rhombohedral Ge3Si11 (space group R3m, no. 160); LDA (remark: doubtful: the gap is so narrow that the bands may be inverted); direction-averaged hole mass mh (harmonic mean): 0.189 m0
GeHfO4 (space group P-3m1), P3m1 order with 38% unlike pairs; r2SCAN+rVV10; direction-averaged hole mass mh (harmonic mean): 1.554 m0; relative energy E_rel (reference: P-6m2 ordering): 66.41 meV per atom
orthorhombic MgMnSeTe (space group Pmm2, no. 25); PBEsol+U (remark: not the ground state); direction-averaged hole mass mh (harmonic mean): 0.329 m0; modulus of rigidity (Hill average): 12.41 GPa; VRH Young's modulus: 34.01 GPa; highest spin moment of any atom: 4.563 μB; isotropic Poisson ratio (VRH): 0.370; polycrystalline longitudinal elastic wave velocity vl: 3.851 km/s
orthorhombic ordered Hf0.5Zr0.5GeO4 (space group Pmmm, no. 47); r2SCAN; direction-averaged hole mass mh (harmonic mean): 2.086 m0